The (Ga_In + F_i) complex in bixbyite In2O3 (charge 0, spin 1/2, on the In site with 6 O at a mean 2.18 Å, about C1 symmetry, nucleus: In with 6 O at 2.13 to 2.24 Å, 3.47 Å from the atom with the most spin) was studied in r²SCAN on HSE06 geometries, where its quadrupolar coupling constant C_Q of ¹¹⁵In equals -107 MHz and its Voronoi atomic spin population ρ equals -0.002 electrons.